DFT results

| Crystal | Space group | Case | Method | Voronoi spin population of the atom [electrons] |
|---|---|---|---|---|
| diamond cubic Si | Fd-3m | interstitial Rh, charge +1, spin 1, about Td symmetry, nucleus: Si with 4 Si at 2.35 Å, 5.93 Å from the atom with the most spin, mean of 12 alike | r2SCAN on HSE06 geometries | 0.006 |